DFT results

Calculations on orthorhombic SbTe (space group Imm2) with r2SCAN+rVV10 yield an elastic constant (C11) of 94.6 GPa, an elastic constant (C12) of 8.3 GPa, an elastic constant (C13) of 33.8 GPa, an elastic constant (C22) of 41.3 GPa, an elastic constant (C23) of 3.8 GPa and an elastic constant (C33) of 58.1 GPa. With DFT-r2SCAN, we obtain for tetragonal Sc4Rh3Ga (space group P4/mmm) an elastic constant (C11) of 202 GPa, an elastic constant (C12) of 94.9 GPa, an elastic constant (C13) of 96.1 GPa, an elastic constant (C33) of 172 GPa, an elastic constant (C44) of 60.2 GPa and an elastic constant (C66) of 59.9 GPa. With DFT-r2SCAN, we obtain for monoclinic Mn5C2 (space group C2/c) an elastic constant (C11) of 226 GPa, an elastic constant (C12) of 73.8 GPa, an elastic constant (C13) of 71.3 GPa, an elastic constant (C22) of 269 GPa, an elastic constant (C23) of 79.3 GPa and an elastic constant (C33) of 320 GPa. Calculations on tetragonal Rh4PdZn5 (space group P4/mmm) with DFT-r2SCAN yield an elastic constant (C11) of 258 GPa, an elastic constant (C12) of 154 GPa, an elastic constant (C13) of 153 GPa, an elastic constant (C33) of 258 GPa, an elastic constant (C44) of 106 GPa and an elastic constant (C66) of 109 GPa.